Calculated properties

At the r²SCAN level, the (1 1 0) facet of tetragonal TaFeC (P4/mmm, No. 123) shows a surface formation energy of 2.11 J m-2.
At the r²SCAN level, the (3 1 0) facet of tetragonal Nb3Al (P42/n, No. 86) shows a surface formation energy of 2.11 J m-2.